Calculated properties

compound, space group, functional, ΔE(VB1–VB2) [eV]
Cd2VO3(PO4), Cm, r2SCAN, 0.23